First-principles data

According to r2SCAN+U, Co5AlO8 (space group R-3m) has a net magnetic moment μ of 0.00 Bohr magnetons per atom. According to r2SCAN, Gd2MgGeO6 (space group R-3) has a net magnetic moment μ of 0.00 Bohr magnetons per atom.